Calculated properties

Calculations on Y5PtAg2 (Pbam, No. 55) with r2SCAN meta-GGA yield a mean Bader charge (Y) of 1.45 e, a mean Bader charge (Pt) of -3.00 e and a mean Bader charge (Ag) of -2.12 e.

With r²SCAN+U+rVV10, we obtain for Fr3VBr6 (R-3c, No. 167) a mean Bader charge (Fr) of 0.86 e, a mean Bader charge (V) of 1.66 e and a mean Bader charge (Br) of -0.71 e.

With r2SCAN meta-GGA, we obtain for PdPt7Bi2As2 (I4/mmm) a mean Bader charge (Pd) of 0.19 e, a mean Bader charge (Pt) of -0.35 e, a mean Bader charge (Bi) of 0.69 e and a mean Bader charge (As) of 0.42 e.

With r2SCAN meta-GGA, we obtain for RaPdO2 (Cmcm) a mean Bader charge (Ra) of 1.61 e, a mean Bader charge (Pd) of 0.66 e and a mean Bader charge (O) of -1.14 e.

With r²SCAN+rVV10, we obtain for Sb4S5Cl2 (Pnma, No. 62) a mean Bader charge (Sb) of 1.33 e, a mean Bader charge (S) of -0.81 e and a mean Bader charge (Cl) of -0.65 e.

With r²SCAN+rVV10, we obtain for TlPb2InCl8 (P2/m, No. 10) a mean Bader charge (Tl) of 0.76 e, a mean Bader charge (Pb) of 1.36 e, a mean Bader charge (In) of 1.76 e and a mean Bader charge (Cl) of -0.66 e.

Calculations on NbAu8 (I4/mmm, No. 139) with r2SCAN meta-GGA yield a mean Bader charge (Nb) of 1.59 e and a mean Bader charge (Au) of -0.20 e.

Calculations on K3TaSe4 (Pnma) with r²SCAN+rVV10 yield a mean Bader charge (K) of 0.82 e, a mean Bader charge (Ta) of 1.81 e and a mean Bader charge (Se) of -1.07 e.

With r2SCAN meta-GGA, we obtain for BaPt3GeP (Cmcm, No. 63) a mean Bader charge (Ba) of 1.42 e, a mean Bader charge (Pt) of -0.68 e, a mean Bader charge (Ge) of 0.40 e and a mean Bader charge (P) of 0.22 e.

With r2SCAN meta-GGA, we obtain for MgIn6Ga8 (R-3, No. 148) a mean Bader charge (Mg) of 1.53 e, a mean Bader charge (In) of 0.11 e and a mean Bader charge (Ga) of -0.27 e.

Calculations on Ba2BiMgO6 (Fm-3m, No. 225) with r2SCAN meta-GGA yield a mean Bader charge (Ba) of 1.59 e, a mean Bader charge (Bi) of 2.60 e, a mean Bader charge (Mg) of 1.77 e and a mean Bader charge (O) of -1.26 e.

Calculations on ZrCo4Sn (F-43m, No. 216) with r2SCAN meta-GGA yield a mean Bader charge (Zr) of 1.52 e, a mean Bader charge (Co) of -0.36 e and a mean Bader charge (Sn) of -0.07 e.